1. amorphous InGaZnO4 (cooled at 3 K/ps), In atom (neighbours O at 2.12, 2.12, 2.13, 2.19, 2.49 and 2.52 Å; nearest metal Zn at 3.00 Å; 4.62 Å from the defect) at an O vacancy (charge +1; the missing O was bonded to 2 In and 1 Ga; nearest metals In at 2.0 Å, Ga at 2.0 Å, In at 2.1 Å, Ga at 3.3 Å and Zn at 3.5 Å): r²SCAN (remark: not checked against measurements; a learned potential made the glass; it may ionize in a larger cell; this method's Ga and In couplings were 30 to 70% too small in two measured radicals; the isotropic part lacks core polarization; this form is never the stable one in HSE06) ¹¹⁵In hyperfine tensor average (A_xx + A_yy + A_zz)/3 96.3 MHz, smallest-magnitude principal value of the ¹¹⁵In hyperfine tensor 94.7 MHz, ¹¹⁵In hyperfine interaction along the principal axis of second-strongest coupling 95.0 MHz, principal ¹¹⁵In hyperfine coupling constant of greatest magnitude 99.1 MHz